Computed values

When gaseous GeCl3(NEtMe)⁺ (doublet, cation of: trichloro(ethylmethylamino)germane) is calculated with ωB97X-D3(BJ) (remark: the ion is at best metastable), the Hirshfeld atomic charge of Ge is 0.50 e, the per-atom Cl Hirshfeld charge is -0.03 e, the net charge on the NEtMe moiety from Hirshfeld population analysis is 0.57 e, the Hirshfeld Nα − Nβ for the Ge atom is 0.03, the unpaired spin population on each chlorine from Hirshfeld analysis is 0.02 and the integrated Hirshfeld spin density on the ethylmethylamido ligand is 0.95.
When gaseous GeEt2 (name: diethylgermanium) is calculated with ωB97X-D3(BJ), the Hirshfeld atomic charge of Ge is 0.24 e and the Hirshfeld charge per ethyl ligand is -0.12 e.